Calculated properties

PBEsol run on hexagonal niobium sulfide Nb3S4 in P6_3/m, F substitutional on S (F_S) (6-fold site), site fraction 1/16 finished: substitution energy E_sub = -0.2 eV
r2SCAN+SOC run on Ba2Pt2Al in R-3m, (11-20) surface, 8.7 Å film (remark: doubtful: it includes the strain energy of another functional's geometry) finished: specific surface energy = 0.6 J/m²
r2SCAN run on monoclinic calcium lanthanum platinum silicide CaLa3Pt2Si2 in Pm finished: isotropic aggregate V_P = 3.720 km/s, transverse acoustic velocity v_T in polycrystalline form = 1.737 km/s, θ_D from elastic constants = 197.7 K
PBEsol0 run on Cd2HgO3 in Cm finished: calculated maximum bandgap in the neighbourhood of the Fermi energy = 0.879 eV, calculated energy gap between occupied and unoccupied states = 0.879 eV